Simulation summary

[r²SCAN+U] CoNbCl6 [R3]: formation energy = -1.32 eV/atom
[r²SCAN] AgIn3As2S2 [No. 115]: formation energy = -0.46 eV/atom
[r²SCANh] LiNbN2 [No. 11]: formation energy = -1.12 eV/atom
[r²SCAN+rVV10] half-Heusler MnPdTe: formation energy = -0.45 eV/atom
[r²SCAN] ScIrB2 [No. 62]: formation energy = -0.88 eV/atom
[r²SCAN] MnP4 [No. 15]: formation energy = -0.32 eV/atom
[r²SCAN] Z phase (CrTaN): formation energy = -0.82 eV/atom
[r²SCAN+rVV10] RbAgSe [Cmcm]: formation energy = -0.77 eV/atom
[r²SCAN+U] MnScO3 [No. 148]: formation energy = -2.90 eV/atom
[r²SCAN] TaNbN3 [Pnma]: formation energy = -1.18 eV/atom
[r²SCAN] ScMnCo3Ni [R3m]: formation energy = -0.27 eV/atom
[r²SCAN] Li2CuAs [P63/mmc]: formation energy = -0.48 eV/atom
[GGA-PBEsol] ordered TaW0.5Mo1.5P [No. 5]: formation energy = -0.51 eV/atom
[r²SCAN] ordered LiI0.5Br0.5 [No. 122]: formation energy = -1.56 eV/atom
[GGA-PBE] Cs2LiGdI6 [No. 186]: formation energy = -1.42 eV/atom
[r²SCAN+U+rVV10] Rb2LiMoCl6 [No. 164]: formation energy = -1.90 eV/atom
[GGA-PBE] Pr3BiTe3 [R3c]: formation energy = -1.33 eV/atom
[HSE06+D3] KPt2Ga3 [R-3m]: formation energy = -0.42 eV/atom
[GGA-PBE] Ba2YInS5 [No. 36]: formation energy = -1.75 eV/atom
[r²SCAN] FePt5P [No. 123]: formation energy = -0.40 eV/atom
[r²SCAN+rVV10] Li3AgGe [No. 160]: formation energy = -0.29 eV/atom
[HSE06+D3] HfSnO4 [No. 88]: formation energy = -2.67 eV/atom
[HSEsol] Cu2Si2S5 [No. 5]: formation energy = -0.62 eV/atom
[r²SCAN] YbAlB4 [Cmmm]: formation energy = -0.50 eV/atom
[r²SCAN+rVV10] KBSe3 [No. 9], no spin: formation energy = -0.64 eV/atom
[r²SCAN] Sr3MoO6 [No. 163]: formation energy = -2.84 eV/atom
[r²SCANh] KLa2NiO5 [No. 14]: formation energy = -2.66 eV/atom
[r²SCAN] GdPt4Pb [No. 216]: formation energy = -0.74 eV/atom
[r²SCAN] YHf4N5 [No. 194]: formation energy = -1.85 eV/atom
[r²SCAN+rVV10] BaSb [C2/m]: formation energy = -1.18 eV/atom
[r²SCAN] RbAu2TaTe4 [No. 3]: formation energy = -0.51 eV/atom
[r²SCAN] CdBi [No. 166]: formation energy = 0.08 eV/atom